DFT results

At the r2SCAN on HSE06 geometries level, the (Cu_Zn + Li_Zn) complex in ZnO (zinc oxide) (charge -1, spin 1/2, about Cs symmetry, nucleus: Cu with 4 O at 1.86 to 2.02 Å, part of the defect and with the most spin) (remark: transition-metal guests' couplings missed their lab check; the orbital term is left out, and may be large) shows an axial ⁶³Cu hyperfine coupling b (A∥ = a + 2b) of 262 MHz. At the DD-PBE0 on HSE06 geometries level, the (La_Hf + Cuᵢ) complex in baddeleyite-type HfO₂ (charge +1, spin 1/2, about C1 symmetry, nucleus: Cu with 4 O at 1.91 to 1.92 Å and 2 Hf at 2.56 Å, part of the defect and with the most spin) (remark: transition-metal guests' couplings missed their lab check; the orbital term is left out, and may be large) shows an axial ⁶³Cu hyperfine coupling b (A∥ = a + 2b) of -249 MHz.